Crystal, Symmetry, Functional, Volume [Å³/atom]
Ba₃MgGe₂O₈, P-3, DFT-r2SCAN, 15